Simulation summary

Crystal & Space group & Case & Method & Result & experimental value \\
\hline
rhombohedral LiSbF₆ & R3̄, rhombohedral & - & r2SCAN & bulk modulus 19 GPa & - \\
tetragonal silver gold iodide AgAuI₂ & P4̄2m, tetragonal & - & HSE06 & calculated band gap 2.4 eV & - \\
arsenopyrite-type FeAsSe & - & - & r2SCAN & volume 16 Å³/atom & - \\
monoclinic sodium copper nickel oxide Na₅Cu₂Ni₃O₁₀ & C2/m, monoclinic & - & r2SCAN+U & density 4.85 g/cm³; energy above competing phases 27 meV/atom & - \\
chalcopyrite ZnSiP2 & I-42d & gap: HSE06, wavelength: 589, thickness: 500 & an independent-particle absorption spectrum (r2SCAN, shifted to HSE06's gap) & calculated height of the onset of absorption above the band gap 0.85 eV; refractive index at 589 nm 3.30; birefringence at 589 nm 0.024 & refractive index = 3.06 (at 900 nm, in the basal plane, 300 K), size of the birefringence = 0.0065 (at 2066 nm, 77 K) \\
orthorhombic Y₁₂Ni₅Pd₂ intermetallic & Imm2, orthorhombic & - & r2SCAN & formation energy -0.4 eV/atom & - \\
hexagonal lanthanum zinc aluminum sulfide La₃ZnAlS₇ & P6₃, hexagonal & - & HSE06 & net magnetic moment 0.0 μB/atom & - \\
tetragonal silver indium gallium sulfide Ag₂InGaS₄ & I4̄, tetragonal & - & r2SCAN+rVV10 & formation energy -0.6 eV/atom & - \\